Simulation summary

α-cristobalite SiO2(101) with 4.9 single silanols per nm², band of the antisymmetric N-C stretch of CH3 bonded to N (mixed with the rock of CH3 bonded to N; skeletal bend at Si bonded to two C, N and O; one mode per cell) at the reacting site after the step O-H* + SiMe2(NMe2)2 → O-SiMe2(NMe2)* + HNMe2, 1.6 nm² cell by rev-vdW-DF2 (remark: not checked against measurements; the product may have lower forms) -> surface-normal component of the infrared intensity per cell 0.2 km/mol
otherwise H-saturated Si(111) surface, band of the Si-H stretch of SiH bonded to three Si (one mode per cell) at the reacting site after the step PH3(g) → PH2* + H* (at two neighbouring top atoms (bare Si and bare Si)), 1.2 nm² surface cell by r2SCAN+rVV10 (remark: not checked against measurements; this method's intensities are noisy on Si and Ge, and weak ones by twofold or more; the product may have lower forms) -> surface-normal component of the infrared intensity per cell 10 km/mol